| formula | case | functional | remark | initial-state In 1s binding-energy shift (relative to its element's mean in the defect-free film) [eV] | initial-state In 1s binding-energy shift (relative to the same atom without the defect) [eV] |
|---|---|---|---|---|---|
| amorphous-phase InGaZnO4 | In atom (bonded to 5 O; to 6 O without the defect; 3.76 Å from the defect) at interstitial H (charge +1; as a hydroxyl; nearest metals Ga at 2.4 Å, In at 2.6 Å, Ga at 2.8 Å, Ga at 2.9 Å and Zn at 3.0 Å) | r2SCAN meta-GGA | not checked against measurements; a learned potential made the glass; includes a lasting rearrangement of the glass; without the cell's charged background, about 0.2 eV higher per unit of positive charge; with the core hole its sign may differ | -0.11 | 0.08 |